With r2SCAN+rVV10, we obtain for ZrNi<sub>2</sub>Zn<sub>3</sub> [P6/mmm] an enthalpy of formation of -0.36 eV/atom. With DFT (LDA), we obtain for NbSnS<sub>2</sub>Se<sub>2</sub> [P-6m2] an enthalpy of formation of -0.65 eV/atom. With DFT (r2SCAN), we obtain for TlSe-type InGaTe<sub>2</sub> (under 2 GPa pressure) a volume change of -6.969 %. Calculations on BaSrAgGe [R3m] with PET-MAD-S 1.6 (machine-learned potential) yield a shear modulus (VRH average) of 9.21 GPa, a modulus of elasticity (Hill average) of 23.45 GPa, an elastic tensor component C<sub>11</sub> of 62.20 GPa, an elastic tensor component C<sub>12</sub> of 11.79 GPa, an elastic tensor component C<sub>13</sub> of 4.41 GPa and an elastic tensor component C<sub>33</sub> of 18.00 GPa.